Formula, Case, Theory, Shortest bond from adsorbate O to surface Ru [Å], Shortest bond from adsorbate C to surface Ru [Å], Longest O-C bond length within the adsorbate [Å], O-H bond length within the adsorbate [Å]
COOH adsorbed on Ru(10-15) in the presence of 1.8 preadsorbed ethylbenzene molecules per nm², "1.69 nm² cell, PhEt: ethylbenzene", rev-vdW-DF2, 2.15, 2.02, 1.36, 0.98